C₇H₃N₂O₆Rb [C2/c, no. 15] by r2SCAN+rVV10 -> per-atom electron population of the occupied N(2p) states 1.8, mean energy of the filled nitrogen 2p states measured from the valence band edge -7.96 eV, per-atom electron population of the occupied H(1s) states 0.6, mean energy of the filled hydrogen 1s states measured from the valence band edge -5.83 eV
CaZnSnF₆ [P312, no. 149] by r2SCAN meta-GGA -> dE_g/dP -85.9 meV/GPa, calculated bandgap volume deformation potential αV 5.24 eV, calculated direct-gap volume deformation potential aV 5.20 eV, K 60.9 GPa
Cr₄Mn₂Ga₃C₃ [C2/c, no. 15] by r2SCAN meta-GGA -> Cr-3d N(EF) per eV per Cr atom 0.48, Mn-3d N(EF) per eV per Mn atom 0.47, Ga-4s N(EF) per eV per Ga atom 0.028, Ga-4p N(EF) per eV per Ga atom 0.13, C-2p N(EF) per eV per C atom 0.093
WNi₁₂Zn₃ [P4/mmm, no. 123] by r2SCAN meta-GGA -> nearest-neighbour Ni–Zn distance 2.48 Å, shortest Ni–Ni bond length 2.50 Å, nearest-neighbour W–Ni distance 2.51 Å
Ba₂PrWO₆ [C2/m, no. 12] by r2SCAN+U -> separation of the two highest valence bands in the VBM spin channel 2.42 eV
C₃H₅N [Pnma, no. 62] by HSE06 hybrid DFT -> calculated lowest direct bandgap 7.66 eV, calculated band gap with SOC 7.66 eV
K2GaAlSe4 [I-4] by r2SCAN+rVV10 -> energy spacing of the two uppermost valence bands 0.54 eV
Ca4Mg3Ga [P4/mmm] by r2SCAN meta-GGA -> plasma energy ħω_p 4.80 eV, root-mean-square Fermi velocity 6.41 ×10⁵ m/s, resistivity–mean free path product (ρλ) 14.7 ×10⁻¹⁶ Ω m², minimum unscreened plasma frequency 4.47 eV, highest plasma frequency ωp in any direction 4.96 eV, ρλ product along the best axis 13.8 ×10⁻¹⁶ Ω m²